Calculated properties

At the HSE06 on r²SCAN+rVV10 geometries level, wz-AlN with a cation-site Lu concentration of 16.7% ((0001) film, biaxial strain ε = +1%, one quasi-random cation arrangement in an Al40Lu8N48 cell) (remark: this method missed its lab check) shows a calculated band gap (counting any defect levels) of 4.78 eV.